DFT-r2SCAN gives Be3VO4 (Pm-3m) a cell volume per atom of 7.4 Å³/atom.
DFT-r2SCAN gives AuCuSn2 (Pnnm) (uniaxially strained by +2% along [010]) a cell volume per atom of 21.0 Å³/atom.